Computed values

At the the RPA on two polymorphs (on r2SCAN's orbitals) level, B20 RhSi [P213] shows a RPA total-energy difference with respect to the other phase (positive if this one is higher) of 36 meV per atom.
At the the RPA on two polymorphs (on r2SCAN's orbitals) level, scandium(II) oxide [Pmmn, #59] shows a RPA total-energy difference with respect to the other phase (positive if this one is higher) of -46 meV per atom.